DFT results

Q: What does r²SCAN+rVV10 give for Cs2Cd2Te2Se in C2/m?
A: The E$_f$ is -1.0 eV/atom.

Task: estimate the r2SCAN result for CdZnO$_2$ in R3m.
Answer: m$_e$* 0.12 m_e

Task: estimate the r2SCAN result for MgSn$_3$ in P6$_3$/mmc.
Answer: average net Bader charge per Mg atom 1.43 e and average net Bader charge per Sn atom -0.48 e

Q: What does r2SCAN give for La$_2$Au$_4$Ga$_3$Ge in P-4m2?
A: The Drude plasma frequency is 4.66 eV, the Fermi-surface rms average of v$_F$ is 6.19 ×10⁵ m/s, the ρλ is 14.7 ×10⁻¹⁶ Ω m², the smallest intraband plasma frequency is 3.44 eV, the Drude plasma energy (maximum over directions) is 5.17 eV and the resistivity–mean free path product along the best axis is 12.3 ×10⁻¹⁶ Ω m².

Q: What does r²SCAN+U+rVV10 give for Cs$_3$RbMn$_2$Br$_8$ in P-3m1?
A: The nearest-neighbour bond length d(Mn–Br) is 2.44 Å, the nearest-neighbour bond length d(Rb–Br) is 3.18 Å and the nearest-neighbour bond length d(Cs–Br) is 3.42 Å.

Task: estimate the r2SCAN result for Mo$_2$Co$_3$Si in P6$_3$/mmc.
Answer: interband contribution to ε$_2$ at 3 eV 26 and interband contribution to ε$_2$ at 5 eV 9.9

Q: What does r2SCAN give for Ba$_2$PdGa$_2$ in C2/m?
A: The Ba 5d partial density of states at the Fermi level per eV per Ba atom is 0.60, the Pd 4d partial density of states at the Fermi level per eV per Pd atom is 0.22, the Ga 4s partial density of states at the Fermi level per eV per Ga atom is 0.038 and the Ga 4p partial density of states at the Fermi level per eV per Ga atom is 0.85.

Q: What does r2SCAN give for CaMg$_{11}$Ag in C2/m?
A: The electronic DOS at the Fermi energy is 0.48 per eV per atom.

Task: estimate the r2SCAN result for CaPtIn$_5$ in P4/mmm.
Answer: Fermi-level density of states g(E$_F$) in the presence of SOC 0.33 per eV per atom

Task: estimate the r2SCAN result for Y2Co2Sn in C2/c.
Answer: Sn 5p PDOS per atom integrated over occupied states 3.2 and band center ε_5p − E$_F$ of occupied Sn states -2.73 eV

Q: What does r2SCAN give for YZn5 in P6/mmm?
A: The ratio of absorption cross-section to particle volume for a small sphere suspended in water at wavelengths of 400 to 700 nm is 11 μm²/μm³ and the ratio of absorption cross-section to particle volume for a small sphere suspended in water at wavelengths of 700 to 1350 nm is 6.1 μm²/μm³.

Task: estimate the r²SCAN+U+rVV10 shifted to the HSE06 gap result for CsUVCl$_6$ in P312.
Answer: static refractive index n(0) 1.66, electronic part of the relative permittivity (ε$_{el}$) 2.76, index of refraction at 589 nm 1.69, double refraction at long wavelengths 0.029, birefringence at 589 nm 0.038 and constringence 23

Task: estimate the r2SCAN result for YNiGe$_3$ in Cmmm.
Answer: stiffness coefficient c$_{11}$ 194 GPa, stiffness coefficient c$_{12}$ 67.7 GPa, stiffness coefficient c$_{13}$ 48.7 GPa, stiffness coefficient c$_{22}$ 261 GPa, stiffness coefficient c$_{23}$ 50.8 GPa and stiffness coefficient c$_{33}$ 184 GPa

Task: estimate the r²SCAN+rVV10 result for SrLaO$_2$I in Cmcm.
Answer: E$_f$ -3.1 eV/atom

Q: What does r2SCAN give for cubic dysprosium dihydride?
A: The average imaginary part of the interband relative permittivity (800–2500 nm) is 0.00.

Task: estimate the r2SCAN result for MgZrIn$_2$ in Cmmm.
Answer: Zr 4d partial density of states at the Fermi level per eV per Zr atom 0.91, In 5s partial density of states at the Fermi level per eV per In atom 0.023 and In 5p partial density of states at the Fermi level per eV per In atom 0.18

Q: What does r2SCAN give for ThZr$_2$Sn in Cmcm?
A: The interband contribution to ε$_2$ at 3 eV is 15 and the interband contribution to ε$_2$ at 5 eV is 7.8.

Task: estimate the r2SCAN result for Pt2TiGa in Pmmn.
Answer: atomic volume 15 A^3/atom

Task: estimate the r2SCAN result for NaLiPbF$_6$ in P-31c.
Answer: stiffness coefficient c$_{11}$ 69.6 GPa, stiffness coefficient c$_{12}$ 31.3 GPa, stiffness coefficient c$_{13}$ 23.1 GPa, stiffness coefficient c$_{33}$ 38.1 GPa, stiffness coefficient c$_{44}$ 21.4 GPa and stiffness coefficient c$_{15}$ 4.2 GPa

Task: estimate the r2SCAN result for Zr$_2$Rh$_{12}$P$_7$ in P-3.
Answer: Drude plasma frequency 2.05 eV, Fermi-surface rms average of v$_F$ 1.79 ×10⁵ m/s, ρλ 24.5 ×10⁻¹⁶ Ω m², smallest intraband plasma frequency 1.63 eV, Drude plasma energy (maximum over directions) 2.69 eV and resistivity–mean free path product along the best axis 14.3 ×10⁻¹⁶ Ω m²

Q: What does r²SCAN+rVV10 give for Sr$_6$AlSb$_2$ in P-62m?
A: The Sb NQCC (absolute value) is 66.8 MHz and the highest-frequency Sb NQR line is 20.0 MHz.

Task: estimate the r²SCAN+rVV10 result for RbAuPaSe$_3$ in Cmcm.
Answer: average net Bader charge per Rb atom 0.81 e, average net Bader charge per Au atom -0.19 e, average net Bader charge per Pa atom 2.08 e and average net Bader charge per Se atom -0.90 e

Task: estimate the r2SCAN result for TiRhPtAu in I-4m2.
Answer: resistivity–mean free path product along the worst axis 16.6 ×10⁻¹⁶ Ω m²

Task: estimate the r2SCAN result for Na$_3$GaCr$_2$Se$_6$ in C2/m.
Answer: average Bader volume of Na 9.5 Å3, average Bader volume of Ga 12.0 Å3, average Bader volume of Cr 10.9 Å3 and average Bader volume of Se 31.6 Å3